When the (110) surface of AlN [Fm-3m] (5.7 Å film) is calculated with DFT (PBEsol), the mean distance to the nearest neighbour is 1.909 Å, the distance between the film's outermost nuclei is 4.226 Å and the shortest distance between two atoms is 1.907 Å.

When a two-dimensional crystal of tolbachite (CuCl2) (3L) is calculated with r2SCAN+D3(BJ), the mean distance to the nearest neighbour is 2.277 Å, the height between the outermost atoms is 14.23 Å and the mean spacing of the layers is 5.753 Å.

We ran PBE+D3(BJ) on a sheet of In8Se5S3 [Cm] (1 layer) and found that its mean distance to the nearest neighbour is 2.587 Å, its height between the outermost atoms is 5.486 Å, its lattice constant a is 3.957 Å and its lattice constant b is 13.69 Å.

When the (110) facet of RuIrSi2 [P4/mmm] (6.3 Å slab) is calculated with DFT (r2SCAN), the mean distance to the nearest neighbour is 2.485 Å, the distance between the film's outermost nuclei is 4.290 Å and the shortest distance between two atoms is 2.402 Å.

We ran DFT (PBEsol) on the (11-20) facet of Pb2SnSe3 [P-3m1] (10.7 Å slab) and found that its mean distance to the nearest neighbour is 2.892 Å, its distance between the film's outermost nuclei is 8.426 Å and its shortest distance between two atoms is 2.793 Å.

We ran DFT (PBEsol) on the (001) facet of anatase-type ZrO2 (8.0 Å slab) and found that its mean distance to the nearest neighbour is 2.066 Å, its distance between the film's outermost nuclei is 6.321 Å and its shortest distance between two atoms is 2.060 Å.

We ran DFT (PBE) on the (11-20) facet of ScTiCN [R3m] (7.8 Å slab) and found that its mean distance to the nearest neighbour is 2.086 Å, its distance between the film's outermost nuclei is 6.334 Å and its shortest distance between two atoms is 2.002 Å.

We ran DFT (PBEsol) on the (010) surface of beta-Ag2Te [P21/c] (8.8 Å film) and found that its mean distance to the nearest neighbour is 2.723 Å, its distance between the film's outermost nuclei is 7.951 Å and its shortest distance between two atoms is 2.694 Å.

When the (11-20) surface of LiVOS [R3m] (8.9 Å film) is calculated with DFT (PBEsol) (remark: doubtful: the cells may differ in a second way, such as a distortion that only some of them made, so their differences needn't come from the stated change), the mean distance to the nearest neighbour is 1.969 Å, the distance between the film's outermost nuclei is 9.203 Å and the shortest distance between two atoms is 1.797 Å.

When the (100) facet of HfGeO4 [Cmmm] (9.8 Å slab) is calculated with DFT (PBE), the mean distance to the nearest neighbour is 1.922 Å, the distance between the film's outermost nuclei is 9.192 Å and the shortest distance between two atoms is 1.816 Å.

When the (010) facet of ordered Zr0.5Ti0.5C [Pmmn] (9.0 Å slab) is calculated with DFT (PBEsol), the mean distance to the nearest neighbour is 2.180 Å, the distance between the film's outermost nuclei is 6.827 Å and the shortest distance between two atoms is 2.098 Å.

When the (110) facet of Li2PdGa [F-43m] (10.6 Å slab) is calculated with DFT (PBEsol), the mean distance to the nearest neighbour is 2.532 Å, the distance between the film's outermost nuclei is 9.152 Å and the shortest distance between two atoms is 2.474 Å.

When the (11-20) facet of NiAgAl2 [R-3m] (5.6 Å slab) is calculated with DFT (PBEsol), the mean distance to the nearest neighbour is 2.468 Å, the distance between the film's outermost nuclei is 4.310 Å and the shortest distance between two atoms is 2.338 Å.

We ran DFT (PBEsol) on the (110) facet of ordered Hf0.5Ti0.5O2 [Pmc2_1] (7.1 Å slab) and found that its mean distance to the nearest neighbour is 1.864 Å, its distance between the film's outermost nuclei is 5.834 Å and its shortest distance between two atoms is 1.777 Å.

When a (001)-oriented film of TiSi2 (approximately 8 Å thick, with Ta on the outermost Ti sites) is calculated with DFT-LDA, the mean distance to the nearest neighbour is 2.533 Å, the height between the outermost atoms is 6.545 Å and the distance from a replaced site to the nearest atom of the rest of the film is 2.516 Å.

We ran DFT (PBEsol) on the (110) facet of chalcopyrite CuTlSe2 (6.2 Å slab) and found that its mean distance to the nearest neighbour is 2.403 Å, its distance between the film's outermost nuclei is 4.482 Å and its shortest distance between two atoms is 2.306 Å.